First-principles data

r2SCAN-D4//ωB97X-D3(BJ) run on the gas-phase dissociative electron attachment e⁻ + Mo(C4H6)(CO) → Mo(CO)⁻ + 1,3-C4H6, ligand: butadiene (remark: not checked against measurements; a ground state's spin is unsure) finished: 0 K thermochemical threshold energy = 2.09 eV
r2SCAN ΔSCF on r2SCAN+rVV10 geometries run on uncovered (111) face of CoSi₂ with a terminal silicon–cobalt–silicon trilayer, C atom (in C8H21N2Si; bonded to 3 C and N; C-C 1.52 to 1.53 Å, C-N 1.52 Å) of reacted SiH2(NHtBu)2 (split into C8H21N2Si (on Co and Si) and H (on Co and Si)), adsorbed at an areal density of 0.91/nm² (remark: its lab check passed, but had no case like this; other products may be lower) finished: EB(C 1s) (EF = 0, calibrated to one experimental line) = 286.10 eV